Computed values

r²SCAN+U predicts that the silver vanadium fluoride AgVF5 (space group C2/c) has a mean electron effective mass of 15.00 m_e.

r²SCAN+U gives FeNaP2O6F2 (space group P21/c) a field gradient Vzz (Na) of -1.72 ×10²¹ V/m², a field gradient's asymmetry (Na) of 0.57, a quadrupole coupling size (Na) of 4.31 MHz, a highest NQR line (Na) of 2.27 MHz, a field gradient Vzz (Fe) of 1.99 ×10²¹ V/m² and a field gradient's asymmetry (Fe) of 0.38.

HSE06 gives Bi16O25 (space group I-42m) a theoretical band gap with spin-orbit coupling of 0.55 eV.

r²SCAN+U gives the copper manganese oxide Cu2Mn2O7 (space group Fdd2) an other spins edge below the valence band top of 0.49 eV and an other spins edge above the conduction band bottom of 1.27 eV.

r2SCAN gives the gadolinium ruthenium silicide GdRuSi (space group P4/nmm) a field gradient Vzz (Gd) of -6.51 ×10²¹ V/m², a field gradient's asymmetry (Gd) of 0.00, a quadrupole coupling size (Gd) of 200 MHz, a highest NQR line (Gd) of 100 MHz, a field gradient Vzz (Ru) of 7.62 ×10²¹ V/m² and a field gradient's asymmetry (Ru) of 0.00.

r2SCAN predicts that the Ba-Pd-Sn compound Ba2Pd2Sn (space group Immm) has a mean Bader charge (Ba) of 1.18 e, a mean Bader charge (Pd) of -0.89 e and a mean Bader charge (Sn) of -0.57 e.

r²SCAN+U+rVV10 gives the cesium cobalt iron chloride CsCoFe2Cl8 (space group P-1) an electrons per atom (filled shells, Cl 3p) of 5.6 and a band centre from the Fermi level (filled shells, Cl 3p) of -3.08 eV.

r2SCAN gives the niobium iron silicide Nb2FeSi3 (space group P63/mmc) an electrons per atom (filled shells, Nb 4d) of 4.5, a band centre from the Fermi level (filled shells, Nb 4d) of -2.83 eV, an electrons per atom (filled shells, Fe 3d) of 7.1, a band centre from the Fermi level (filled shells, Fe 3d) of -2.01 eV, an electrons per atom (filled shells, Si 3p) of 2.8 and a band centre from the Fermi level (filled shells, Si 3p) of -5.25 eV.

r²SCAN+rVV10 gives TaNa5S4Br2 (space group Amm2) a mean Bader charge (Na) of 0.87 e, a mean Bader charge (Ta) of 2.12 e, a mean Bader charge (S) of -1.18 e and a mean Bader charge (Br) of -0.87 e.

r2SCAN gives the yttrium gold carbide Y3AuC2 (space group P63/mmc) a states at Fermi level with spin-orbit coupling of 0.09 per eV per atom.

r²SCAN+rVV10 predicts that Rb3Ce3CrSe8 (space group R-3m) has a mean Bader charge (Rb) of 0.80 e, a mean Bader charge (Ce) of 1.84 e, a mean Bader charge (Cr) of 1.31 e and a mean Bader charge (Se) of -1.16 e.

r²SCAN shifted to the HSE06 gap with spin–orbit coupling gives the potassium bismuth indium oxide K2BiInO4 (space group P2/m) a theoretical onset above band gap of 0.74 eV, an onset of direct absorption at 10 per μm of 3.47 eV, a direct absorption at 589 nm of 0.00 per μm and an efficiency of an ideal solar cell 0.5 μm thick by direct absorption of 2.5 %.

r²SCAN+rVV10 predicts that C8H24Cl2N4 (space group P21/c) has an elastic constant (C46) of -2.0 GPa.

r²SCAN+rVV10 gives C17H16BrNO3S (space group P-1) a distance to the next valence band of 0.20 eV.

r²SCAN+U+rVV10 predicts that Cu3Se2O6Br2 (space group C2/m) has an energy above hull of 8 meV/atom and a density of 4.80 g/cm³.

r²SCAN+rVV10 shifted to the HSE06 gap gives C7H4N4S (space group P21/c) a refractive index at 589 nm (at 40° from a) of 1.54, a refractive index at 589 nm (at 41° from c) of 2.20 and a refractive index at 589 nm (along b) of 2.22.

r²SCAN+rVV10 gives the cesium silver actinium chloride Cs2AgAcCl6 (space group Fm-3m) a mean electron effective mass of 0.39 m_e.

r²SCAN+rVV10 predicts that Zn(NO3)2 (space group R3) has a formation energy of -0.57 eV/atom. Measurements on Zn(NO3)2 (Pa-3) find a formation enthalpy of -483.7 kJ/mol (298 K).

r²SCAN+rVV10 predicts that TaOI2Br (space group C2/m) has an electrons per atom (filled shells, Br 4p) of 5.2 and a band centre from the valence band top (filled shells, Br 4p) of -2.77 eV.

r²SCAN+rVV10 gives the rubidium lithium protactinium sulfide Rb4LiPa3S8 (space group R-3m) a nearest neighbours (Pa–S) of 2.75 Å, a nearest neighbours (Li–S) of 2.83 Å and a nearest neighbours (Rb–S) of 3.27 Å.

r2SCAN predicts that the Sr-Pd-In compound Sr3Pd3In8 (space group Immm) has a mean Bader charge (Sr) of 1.38 e, a mean Bader charge (Pd) of -0.86 e and a mean Bader charge (In) of -0.20 e.

r2SCAN predicts that NaZn3C4O12 (space group R32) has an electrons per atom (filled shells, Zn 3d) of 9.9, a band centre from the Fermi level (filled shells, Zn 3d) of -4.36 eV, an electrons per atom (filled shells, C 2p) of 1.4, a band centre from the Fermi level (filled shells, C 2p) of -6.34 eV, an electrons per atom (filled shells, O 2p) of 4.8 and a band centre from the Fermi level (filled shells, O 2p) of -3.58 eV.

r2SCAN gives the Mg-In compound Mg5In (space group Cmmm) a field gradient Vzz (In) of 2.21 ×10²¹ V/m², a field gradient's asymmetry (In) of 0.46, a quadrupole coupling size (In) of 41.2 MHz and a highest NQR line (In) of 6.75 MHz.

r2SCAN gives MnSiB (space group P21/m) a mean Bader basin volume (Mn) of 9.8 Å³, a mean Bader basin volume (Si) of 11.3 Å³ and a mean Bader basin volume (B) of 8.3 Å³.

r2SCAN gives the chromium manganese gallium nitride CrMn6GaN2 (space group P4/mmm) an interband ε2 (0.5 eV) of 35, an interband ε2 (0.75 eV) of 24, an interband ε2 (1 eV) of 21, an interband ε2 (1.25 eV) of 18, an interband ε2 (1.5 eV) of 16 and an interband ε2 (2 eV) of 14.

r²SCAN+U predicts that the europium molybdenum oxide Eu2Mo2O7 (space group R-3m) (remark: metallic, and in good metals electrons carry most of the heat) has a bulk over shear modulus of 2.05, a longitudinal sound speed of 6.47 km/s, a transverse sound speed of 3.52 km/s, a mean sound speed of 3.92 km/s, a Debye temperature of 498 K and a minimum lattice thermal conductivity of 1.4 W/(m K).

r²SCAN+rVV10 predicts that Ta2PdSe2S4 (space group C2/m) has a states at the Fermi level per eV per atom of its element (Pd 4d) of 0.061, a states at the Fermi level per eV per atom of its element (Ta 5d) of 0.38, a states at the Fermi level per eV per atom of its element (Se 4p) of 0.11 and a states at the Fermi level per eV per atom of its element (S 3p) of 0.052.

r2SCAN predicts that the Mn-Ni-Ga compound Mn3Ni4Ga (space group I4/mmm) has a bulk modulus of 156 GPa.

r²SCAN+rVV10 gives C8H12N2O3 (space group P21) an electrons per atom (filled shells, N 2p) of 3.6 and a band centre from the valence band top (filled shells, N 2p) of -5.67 eV.

r²SCAN+rVV10 predicts that GdKSiTe4 (space group P21) has a site moments (Gd) of 7.04 μB.

r²SCAN+rVV10 gives Tl3CeI7 (space group Cm) a nearest neighbours (Ce–I) of 3.01 Å and a nearest neighbours (Tl–I) of 3.34 Å.

HSE06 gives TlGeI3 (space group Pnma) a theoretical band gap of 2.48 eV.